1. Nb2N (diniobium nitride) (P-31m, no. 162), solute Ga atoms, Δμi ≤ 0 and vacancy E_f ≥ 0 as the only bounds on the rich limits, no limits from other compounds: DFT-r2SCAN (remark: this method missed its lab check) activation energy for Nb-vacancy-mediated diffusion at equilibrium under Nb-rich conditions, referenced to the most stable site 5.66 eV, equilibrium activation energy for diffusion by the Nb vacancy mechanism, relative to its most stable site (N-rich limit) 4.08 eV
2. NbSi2 (niobium disilicide) (P6222, no. 180), solute Ag atoms, Δμi ≤ 0 and vacancy E_f ≥ 0 as the only bounds on the rich limits, no limits from other compounds: DFT-r2SCAN (remark: this method missed its lab check; this route is in doubt) activation energy for Nb-vacancy-mediated diffusion at equilibrium under Nb-rich conditions, referenced to the most stable site 11.17 eV, equilibrium activation energy for diffusion by the Nb vacancy mechanism, relative to its most stable site (Si-rich limit) 7.16 eV
3. NbC (niobium(IV) carbide) (Fm-3m, no. 225), solute Na atoms, Δμi ≤ 0 and vacancy E_f ≥ 0 as the only bounds on the rich limits, no limits from other compounds: DFT-r2SCAN (remark: this method missed its lab check; this route is in doubt) activation energy for Nb-vacancy-mediated diffusion at equilibrium under Nb-rich conditions, referenced to the most stable site 7.81 eV, equilibrium activation energy for diffusion by the Nb vacancy mechanism, relative to its most stable site (C-rich limit) 7.75 eV
4. NbN (niobium mononitride) (P-6m2, no. 187), solute In atoms, Δμi ≤ 0 and vacancy E_f ≥ 0 as the only bounds on the rich limits, no limits from other compounds: DFT-r2SCAN (remark: this method missed its lab check) activation energy for Nb-vacancy-mediated diffusion at equilibrium under Nb-rich conditions, referenced to the most stable site 6.25 eV, equilibrium activation energy for diffusion by the N vacancy mechanism, relative to its most stable site (Nb-rich limit) 9.48 eV, equilibrium activation energy for diffusion by the Nb vacancy mechanism, relative to its most stable site (N-rich limit) 3.59 eV, activation energy for N-vacancy-mediated diffusion at equilibrium under N-rich conditions, referenced to the most stable site 17.45 eV